Simulation summary

formula & system & theory & remark & result \\
\hline
bilayer of MoSiGeN4 (N-Ge-N-Mo-N-Si-N from the bottom) on WSi2N4 midway between AbBcBbA BcCaCcB and AbBcBbA CaAbAaC stacking & sites lettered from the bottom, anions in capitals, strained to a common lattice & HSE06-D3(BJ) on r2SCAN+rVV10 geometries & not checked against measurements; sensitive to the layer spacing, which this method didn't relax & energy vs. the AbBcBbA BcCaCcB stacking 22.67 meV per unit cell \\
parallel bilayer of MoSi2N4 in AbBcBbA AbBcBbA stacking & at -4% biaxial strain, sites lettered from the bottom, anions in capitals & DFT (LDA) & not checked against measurements & energy vs. the AbBcBbA BcCaCcB stacking 30.05 meV per unit cell; vertical separation between the closest atomic planes of neighboring layers 3.512 Å \\
bilayer of WSiGeN4 (N-Si-N-W-N-Ge-N from the bottom) on WSi2N4 in AbBcBbA CaAbAaC stacking & sites lettered from the bottom, anions in capitals, strained to a common lattice & r2SCAN+rVV10 & not checked against measurements & energy vs. the AbBcBbA BcCaCcB stacking 0.03 meV per unit cell; vertical separation between the closest atomic planes of neighboring layers 3.000 Å; dipole potential step (upper vacuum relative to lower vacuum) -698.0 mV; interlayer shear mode (SM) frequency for rigid layers 15.3 1/cm; rigid-layer LBM frequency 27.2 1/cm; interlayer electron transfer (bottom to top) 2.91 ×10¹² cm⁻² \\